First-principles data

PBEsol gives GeC3O8 [C2] (ε_[100] = +1%, uniaxial) a harmonic average of the effective mass of holes over crystal directions of 2.030 mₑ, a strain energy Es of 0.250 meV atom⁻¹ and a uniaxial stress σ (positive in tension) of 1.294 GPa.

PBEsol+D3(BJ) predicts that Li2Au3Cl6 [C2/m] (at a pressure of 1.5 GPa) (remark: doubtful) has a density of states within about 0.4 eV of the Fermi energy of 0.380 states/eV per atom.

PET-OMat-S (machine-learned potential) predicts that Ni5Cd4Ga [P4/m] has a ΔHf of -0.05 eV/atom.

r2SCAN predicts that PbGe7 [Pmm2] (sheared by +1.5% between the [100] and [010] axes) has a mean nearest-neighbour distance of 2.493 angstrom, a d_min(Ge–first shell) of 2.447 angstrom and a maximum first-shell Ge–neighbour separation r_max of 2.691 angstrom.